At the r2SCAN level, Sr₂Au₅Ge (#107) shows a colour CIELAB (L*) of 80, a colour CIELAB (a*) of 5, a colour CIELAB (b*) of -4 and a colour CIELAB (C*) of 6.